hexafluorobutadiene adsorbed on dried amorphous SiO2, with strained, exposed Si and 1.4 free OH per nm², molecularly adsorbed at 0.69 per nm² by HSE06-D3//r²SCAN+rVV10 (remark: the same calculation in r2SCAN+rVV10 missed its lab check; one small patch, and a learned potential made the glass; the surface is metastable, as it has a lower form; at best metastable, as a reacted form is lower in r2SCAN+rVV10) => adsorption energy (negative if bound) -0.48 eV